{"compound": "CoCrO3", "space_group": "R-3", "method": "DFT (r2SCAN)", "bulk modulus [GPa]": 248}
{"compound": "FeCoNiGa", "space_group": "#216", "method": "DFT (r2SCAN)", "bulk modulus [GPa]": 185}
{"compound": "GaSi4As", "space_group": "P63mc", "method": "r²SCAN+rVV10", "bulk modulus [GPa]": 89}
{"compound": "Sr2Pb", "space_group": "Pnma", "method": "DFT (r2SCAN)", "bulk modulus [GPa]": 25}